At the DFT-r2SCAN level, the (601) facet of TiNi<sub>6</sub>Zn<sub>5</sub> [Cmmm, No. 65] (no spin) shows a specific surface energy of 1.7 J/m^2.
According to DFT-r2SCAN, the (100) facet of CaPd<sub>5</sub>P<sub>2</sub> [Immm, No. 71] has a specific surface energy of 1.1 J/m^2.
At the DFT-r2SCAN level, the (100) facet of Sc<sub>3</sub>Ga<sub>2</sub>Ge<sub>3</sub> [I4cm, No. 108] shows a specific surface energy of 1.0 J/m^2.
According to DFT-r2SCAN, the (112) facet of LiPd<sub>2</sub>Tl [I4/mmm, No. 139] has a specific surface energy of 0.9 J/m^2.
At the r2SCAN+rVV10 level, the (111) facet of Rb<sub>2</sub>Se<sub>2</sub>S [Cmc2<sub>1</sub>, No. 36] shows a specific surface energy of 0.3 J/m^2.
According to DFT-r2SCAN, the (101) facet of NiBeP [Pnma, No. 62] (no spin) has a specific surface energy of 1.0 J/m^2.
According to DFT-r2SCAN, the (111) surface of Ca2ZnIrO6 [P21/c] has a specific surface energy of 1.2 J/m^2.
According to DFT-r2SCAN, the (10-1) surface of FeCo6Al3 [P21/m] has a specific surface energy of 2.6 J/m^2.
At the DFT-r2SCAN level, the (01-12) facet of Au<sub>8</sub>Zn<sub>2</sub>Sb [R-3c, No. 167] (remark: perhaps lowered by a distortion) shows a specific surface energy of 0.7 J/m^2.
According to DFT-r2SCAN, the (21-31) facet of Chevrel-phase Mo<sub>3</sub>Se<sub>4</sub> has a specific surface energy of 0.4 J/m^2.
At the DFT-r2SCAN level, the (10-2) surface of LiCdGe [P21/c] shows a specific surface energy of 0.5 J/m^2.
At the r2SCAN+D4 level, the (10-1) facet of Bi<sub>2</sub>AlS<sub>4</sub>Br [C2/m, No. 12] shows a specific surface energy of 0.3 J/m^2.
According to DFT-r2SCAN, the (10-10) surface of Na6ZnO4 [P63mc] has a specific surface energy of 0.5 J/m^2.
According to DFT-r2SCAN, the (113) surface of Mg2SeS [P-4m2] has a specific surface energy of 0.8 J/m^2.
At the DFT-r2SCAN level, the (20-23) facet of Ta<sub>2</sub>V<sub>3</sub>Ge [P6<sub>3</sub>/mmc, No. 194] shows a specific surface energy of 2.7 J/m^2.
At the r2SCAN+rVV10 level, the (111) facet of Hf<sub>3</sub>Zn<sub>3</sub>O [Fd-3m, No. 227] shows a specific surface energy of 2.0 J/m^2.
At the DFT-r2SCAN level, the (010) facet of Pb<sub>7</sub>HfSn<sub>8</sub>Te<sub>16</sub> [P1, No. 1] shows a specific surface energy of 0.2 J/m^2.
According to DFT-r2SCAN, the (2-1-12) facet of BaBi<sub>2</sub>O<sub>6</sub> [P-31m, No. 162] has a specific surface energy of 0.8 J/m^2.
At the DFT-r2SCAN level, the (10-14) facet of LiSr<sub>3</sub>RuO<sub>6</sub> [R-3c, No. 167] shows a specific surface energy of 1.2 J/m^2.
At the DFT-r2SCAN level, the (211) facet of W<sub>3</sub>Al [Pm-3n, No. 223] shows a specific surface energy of 3.2 J/m^2.
At the r2SCAN+U level, the (110) facet of Mn<sub>2</sub>TiO<sub>4</sub> [P4<sub>3</sub>22, No. 95] (remark: may be polar) shows a specific surface energy of 1.3 J/m^2.
At the DFT-r2SCAN level, the (105) surface of WBe8Ge7As16 [I-4] shows a specific surface energy of 0.9 J/m^2.
At the DFT-r2SCAN level, the (110) surface of C15 ZrMo2 [Fd-3m] shows a specific surface energy of 2.8 J/m^2.
According to DFT-r2SCAN, the (151) surface of BaPdAs2 [Cmcm] has a specific surface energy of 0.7 J/m^2.